First-principles data

FePtNi6 in Fm-3m, No. 225 was studied in DFT (LDA) (remark: doubtful: it includes the strain energy of another functional's geometry), where its enthalpy of formation equals 0.0 eV/atom.